When hexagonal BiTeCl (P63mc, hexagonal) is calculated with r2SCAN+rVV10, the calculated excess of a free layer's least direct gap over its band gap is 0.07 eV, the depth of a free layer's highest filled level below the vacuum's is 6.64 eV, the step in the vacuum level across a free layer is 0.96 eV, the calculated excess of a free layer's band gap over the crystal's is 0.63 eV and the net moment of a free layer is 0 μB per nm².
We ran rev-vdW-DF2 on rhombohedral HSi2O3Br (R3, rhombohedral) and found that its calculated excess of a free layer's least direct gap over its band gap is 0.00 eV, its depth of a free layer's highest filled level below the vacuum's is 7.27 eV, its step in the vacuum level across a free layer is 0.72 eV, its calculated excess of a free layer's band gap over the crystal's is 0.08 eV and its net moment of a free layer is 0 μB per nm².
When orthorhombic TcTaO4Cl4 (Amm2, orthorhombic) is calculated with vdW-DF3-opt2, the calculated excess of a free layer's least direct gap over its band gap is 0.00 eV, the depth of a free layer's highest filled level below the vacuum's is 8.15 eV, the step in the vacuum level across a free layer is 0.00 eV, the calculated excess of a free layer's band gap over the crystal's is 0.12 eV and the net moment of a free layer is 0 μB per nm².
We ran r2SCAN+D4 on trigonal Zr3Te4F4 (P3m1, trigonal) and found that its calculated excess of a free layer's least direct gap over its band gap is 0.00 eV, its depth of a free layer's highest filled level below the vacuum's is 4.55 eV, its step in the vacuum level across a free layer is 1.46 eV, its calculated excess of a free layer's band gap over the crystal's is 0.21 eV and its net moment of a free layer is 0 μB per nm².
We ran r2SCAN+D4 on 2H-MoTe2 (P63/mmc) and found that its calculated excess of a free layer's least direct gap over its band gap is 0.00 eV, its depth of a free layer's highest filled level below the vacuum's is 5.04 eV, its step in the vacuum level across a free layer is 0.00 eV, its calculated excess of a free layer's band gap over the crystal's is 0.24 eV and its net moment of a free layer is 0 μB per nm².
When Bi2Ge2Te5 (P3m1) is calculated with vdW-DF-cx, the calculated excess of a free layer's least direct gap over its band gap is 0.15 eV, the depth of a free layer's highest filled level below the vacuum's is 4.77 eV, the step in the vacuum level across a free layer is 0.90 eV, the calculated excess of a free layer's band gap over the crystal's is -0.05 eV and the net moment of a free layer is 0 μB per nm².
When ZrH4Si2O4 (P-4m2) is calculated with r2SCAN+D4, the calculated excess of a free layer's least direct gap over its band gap is 0.02 eV, the depth of a free layer's highest filled level below the vacuum's is 7.39 eV, the step in the vacuum level across a free layer is 0.00 eV, the calculated excess of a free layer's band gap over the crystal's is 0.31 eV and the net moment of a free layer is 0 μB per nm².
We ran r2SCAN+rVV10 on rhombohedral Na2TeI6 (R-3, rhombohedral) and found that its calculated excess of a free layer's least direct gap over its band gap is 0.02 eV, its depth of a free layer's highest filled level below the vacuum's is 6.87 eV, its step in the vacuum level across a free layer is 0.00 eV, its calculated excess of a free layer's band gap over the crystal's is 0.37 eV and its net moment of a free layer is 0 μB per nm².
We ran rev-vdW-DF2 on tetragonal YOBr (P4/nmm, tetragonal) and found that its calculated excess of a free layer's least direct gap over its band gap is 0.00 eV, its depth of a free layer's highest filled level below the vacuum's is 7.37 eV, its step in the vacuum level across a free layer is 0.00 eV, its calculated excess of a free layer's band gap over the crystal's is 0.27 eV and its net moment of a free layer is 0 μB per nm².
When monoclinic GaAsTe (P21, monoclinic) is calculated with rev-vdW-DF2, the calculated excess of a free layer's least direct gap over its band gap is 0.46 eV, the depth of a free layer's highest filled level below the vacuum's is 5.39 eV, the step in the vacuum level across a free layer is 0.00 eV, the calculated excess of a free layer's band gap over the crystal's is 0.58 eV and the net moment of a free layer is 0 μB per nm².
When triclinic AlO2H2F (P-1, triclinic) is calculated with rev-vdW-DF2, the calculated excess of a free layer's least direct gap over its band gap is 0.09 eV, the depth of a free layer's highest filled level below the vacuum's is 7.06 eV, the step in the vacuum level across a free layer is 0.00 eV, the calculated excess of a free layer's band gap over the crystal's is -0.12 eV and the net moment of a free layer is 0 μB per nm².
We ran r2SCAN+rVV10 on monoclinic copper niobium sulfide (CuNbS3) (P21/m, monoclinic) and found that its calculated excess of a free layer's least direct gap over its band gap is 0.00 eV, its depth of a free layer's highest filled level below the vacuum's is 6.06 eV, its step in the vacuum level across a free layer is 0.00 eV, its calculated excess of a free layer's band gap over the crystal's is 0.12 eV and its net moment of a free layer is 0 μB per nm².
When rhombohedral CdNH3I2 (R3m, rhombohedral) is calculated with optB86b-vdW, the calculated excess of a free layer's least direct gap over its band gap is 0.00 eV, the depth of a free layer's highest filled level below the vacuum's is 4.96 eV, the step in the vacuum level across a free layer is 3.56 eV, the calculated excess of a free layer's band gap over the crystal's is -0.75 eV and the net moment of a free layer is 0 μB per nm².
When La2GeI2 (R-3m) is calculated with rev-vdW-DF2, the calculated excess of a free layer's least direct gap over its band gap is 0.00 eV, the depth of a free layer's highest filled level below the vacuum's is 5.01 eV, the step in the vacuum level across a free layer is 0.00 eV, the calculated excess of a free layer's band gap over the crystal's is 0.03 eV and the net moment of a free layer is 0 μB per nm².
We ran vdW-DF3-opt2 on MoO2Br2 (Cc) and found that its calculated excess of a free layer's least direct gap over its band gap is 0.08 eV, its depth of a free layer's highest filled level below the vacuum's is 7.02 eV, its step in the vacuum level across a free layer is 0.02 eV, its calculated excess of a free layer's band gap over the crystal's is 0.06 eV and its net moment of a free layer is 0 μB per nm².
We ran r2SCAN+D4 on Bi3Al2Te3I2Br7 (Cm) and found that its calculated excess of a free layer's least direct gap over its band gap is 0.25 eV, its depth of a free layer's highest filled level below the vacuum's is 6.16 eV, its step in the vacuum level across a free layer is 3.04 eV, its calculated excess of a free layer's band gap over the crystal's is -0.93 eV and its net moment of a free layer is 0 μB per nm².
When rhombohedral HfOSe (R-3m, rhombohedral) is calculated with r2SCAN+rVV10, the calculated excess of a free layer's least direct gap over its band gap is 0.40 eV, the depth of a free layer's highest filled level below the vacuum's is 6.32 eV, the step in the vacuum level across a free layer is 0.00 eV, the calculated excess of a free layer's band gap over the crystal's is 0.05 eV and the net moment of a free layer is 0 μB per nm².
When hexagonal hafnium sulfide (HfS2) (P63/mmc, hexagonal) is calculated with r2SCAN+D4, the calculated excess of a free layer's least direct gap over its band gap is 0.29 eV, the depth of a free layer's highest filled level below the vacuum's is 7.20 eV, the step in the vacuum level across a free layer is 0.00 eV, the calculated excess of a free layer's band gap over the crystal's is 0.84 eV and the net moment of a free layer is 0 μB per nm².
When TlOBr (R-3m) is calculated with vdW-DF3-opt2, the calculated excess of a free layer's least direct gap over its band gap is 0.00 eV, the depth of a free layer's highest filled level below the vacuum's is 7.22 eV, the step in the vacuum level across a free layer is 0.00 eV, the calculated excess of a free layer's band gap over the crystal's is 0.56 eV and the net moment of a free layer is 0 μB per nm².
When trigonal LiGeI3 (P3m1, trigonal) is calculated with r2SCAN+rVV10, the calculated excess of a free layer's least direct gap over its band gap is 0.00 eV, the depth of a free layer's highest filled level below the vacuum's is 6.44 eV, the step in the vacuum level across a free layer is 1.53 eV, the calculated excess of a free layer's band gap over the crystal's is -0.26 eV and the net moment of a free layer is 0 μB per nm².
When orthorhombic NbO2Br (Ama2, orthorhombic) is calculated with r2SCAN+rVV10, the calculated excess of a free layer's least direct gap over its band gap is 0.20 eV, the depth of a free layer's highest filled level below the vacuum's is 7.45 eV, the step in the vacuum level across a free layer is 0.00 eV, the calculated excess of a free layer's band gap over the crystal's is 0.05 eV and the net moment of a free layer is 0 μB per nm².
We ran r2SCAN+rVV10 on trigonal VPS3 (P-31m, trigonal) (orbitals: P S V) and found that its calculated excess of a free layer's least direct gap over its band gap is 0.24 eV, its depth of a free layer's highest filled level below the vacuum's is 5.44 eV, its step in the vacuum level across a free layer is 0.00 eV, its calculated excess of a free layer's band gap over the crystal's is 0.37 eV and its net moment of a free layer is 0 μB per nm².
When alpha-SnO (P4/nmm, tetragonal) is calculated with r2SCAN+rVV10, the calculated excess of a free layer's least direct gap over its band gap is 0.21 eV, the depth of a free layer's highest filled level below the vacuum's is 5.85 eV, the step in the vacuum level across a free layer is 0.00 eV, the calculated excess of a free layer's band gap over the crystal's is 3.41 eV and the net moment of a free layer is 0 μB per nm².
When monoclinic cesium rubidium oxide (CsRbO) (C2/m, monoclinic) is calculated with vdW-DF-cx, the calculated excess of a free layer's least direct gap over its band gap is 0.02 eV, the depth of a free layer's highest filled level below the vacuum's is 1.87 eV, the step in the vacuum level across a free layer is 0.00 eV, the calculated excess of a free layer's band gap over the crystal's is -0.67 eV and the net moment of a free layer is 0 μB per nm².